First-principles data

Q: What does PET-OMAD-S (machine-learned potential) give for Hg3Zn2Se2Te3 (R3m) (-2.4% uniaxial strain along [11-20])?
A: The volume per atom is 29.3 Å³/atom.